According to vdW-DF-cx, the Ti-Nb-Cu compound Ti5NbCu6 in Immm, orthorhombic (remark: doubtful: it includes the strain energy of another functional's geometry) has an enthalpy of formation of 0.0 eV/atom.